formula; symmetry; functional; density of electronic states g(E) within roughly 0.2 eV on either side of the Fermi level [states/eV per atom]
Zr3TiAs4; #156; OFR2; 0.376